Compound	System	Theory	Remark	Result
clean (010) face of orthorhombic NiSi (Pnma, shortest axis b)	surface Ni atom (bonded to 4 Si, and to C of the adsorbate; 0.3 Å above the adsorbate-free surface's top heavy atom) beside reacted Ni(CO)4 (split into C3NiO3 (on Ni and Si) and CO (on Ni)), adsorbed at a surface density of 0.89 × 10¹⁴ per cm²	PBEsol ΔSCF on r2SCAN+rVV10 geometries	its lab check passed, but had no case like this; the thin slab distorts; the surface is metastable, as it has a lower form; other products may be lower	EB(Ni 2p3/2) − EB(substrate Ni 2p3/2) -0.06 eV
the gas-phase dissociative electron attachment e⁻ + MoCl(OMe) → MoCl⁻ + OCH3	-	ωB97M-V//ωB97X-D3(BJ)	not checked against measurements; a ground state's spin is unsure	thermochemical threshold Eth(0 K) 2.38 eV